First-principles data

compound, case, theory, remark, ionization energy [eV]
PbS, nanosheet, PBE, -, 4.49
Sb2SeTe2, "nanosheet, ε = +3% along the shortest lattice translation, zero transverse strain", r2SCAN, -, 5.24
WSeTe, nanosheet, HSE06, doubtful, 4.92
WMoO6, "sheet, +0.8% biaxial strain in its plane", PBEsol, doubtful, 8.25